| Formula | Symmetry | Theory | Result |
|---|---|---|---|
| tetragonal HfTiSnO6 | P42nm, tetragonal | r²SCAN | magnetization M 0.00 μB per atom |
| monoclinic HfMo2O8 (hafnium molybdate) | C2/m, monoclinic | HSE | calculated minimum direct band gap 4.50 eV |
| GdYO2Te | I4mm | r²SCAN | shear modulus 41 GPa; tensile modulus 106 GPa |
| orthorhombic Li2In3Sn3 | Imm2, orthorhombic | r²SCAN | average volume per atom 27.7 Å^3/atom |